Simulation summary

1. monoclinic Br4 Sn1 (P21/c, No. 14), shear strain of +1.5% between the [010] and [001] directions: DFT (LDA) electron effective mass m* 0.52 m0
2. Bi1 Sb3 Te6, freestanding sheet, isotropic in-plane strain of +3%: RPBE+D3 electron effective mass m* 0.10 m0
3. orthorhombic ordered Sn0.5Ge0.5O (Cmc21, No. 36): rev-vdW-DF2 electron effective mass m* 0.45 m0
4. BiSbGa2Te6, sheet, +3% biaxial strain in its plane: GLLB-SC electron effective mass m* 0.23 m0
5. hexagonal Mo1 Se1 Te1 (P-6m2, No. 187): rev-vdW-DF2 electron effective mass m* 0.71 m0
6. orthorhombic H2 Sr1 (Pnma, No. 62), in the BaH2 lattice: PBEsol+D3(BJ) electron effective mass m* 0.63 m0
7. tetragonal In1 K1 Se2 (P-4m2, No. 115): DFT-PBEsol electron effective mass m* 0.20 m0
8. tetragonal Ge1 O4 Zr1 (P-4m2, No. 115): vdW-DF-cx electron effective mass m* 0.24 m0